Calculated properties

formula & case & method & remark & result \\
\hline
amorphous In-Zn oxide (In:Zn = 2:1) & Zn atom (bonded to 4 O; 3.77 Å from the defect) at interstitial H (charge +1; as a hydroxyl; nearest metals In at 2.6 Å, In at 2.7 Å, In at 2.7 Å, Zn at 2.8 Å and In at 2.9 Å) & DFT (r2SCAN) & such values missed their lab check; a learned potential made the glass; includes a lasting rearrangement of the glass & electric quadrupole interaction constant C_Q(⁶⁷Zn) 35.4 MHz; EFG asymmetry parameter η 0.48 \\
a-GaZnO (Ga:Zn = 1:2) & Zn atom (bonded to 4 O; 3.96 Å from the defect) at an O vacancy (charge +2; the missing O was bonded to 1 Ga and 2 Zn; nearest metals Zn at 1.7 Å, Ga at 2.6 Å, Zn at 3.1 Å, Zn at 3.2 Å and Ga at 3.3 Å) & LAK on r2SCAN geometries & such values missed their lab check; a learned potential made the glass; the sign means little, as η is near 1 & electric quadrupole interaction constant C_Q(⁶⁷Zn) 15.4 MHz \\